{"formula": "single Ag adatom on the uncovered wurtzite ZnO(10-10) surface", "xc": "r2SCAN+rVV10", "remark": "this method missed its lab check on barriers", "surface migration energy by the hopping mechanism, second easiest direction [eV]": 0.384}
{"formula": "single Mn atom adsorbed on clean InP(110)", "xc": "PBEsol", "remark": "the same calculation in r2SCAN+rVV10 missed its lab check on barriers; the adatom is metastable, as it's lower once it enters or rearranges the surface; it may sink or react before it hops", "surface migration energy by the hopping mechanism, second easiest direction [eV]": 1.270}
{"formula": "a single Co adatom on Cu(110) under 3% of biaxial compression", "xc": "PBEsol", "remark": "not checked against measurements", "surface migration energy by the hopping mechanism, second easiest direction [eV]": 1.621, "Ea (exchange mechanism, adatom with surface atom) [eV]": 0.232}
{"formula": "single Bi adatom on clean NiSi(010) (Pnma setting with b as the shortest axis)", "xc": "r2SCAN+rVV10", "remark": "this method missed its lab check on barriers; the thin slab distorts; the surface is metastable, as it has a lower form", "surface migration energy by the hopping mechanism, second easiest direction [eV]": 0.671}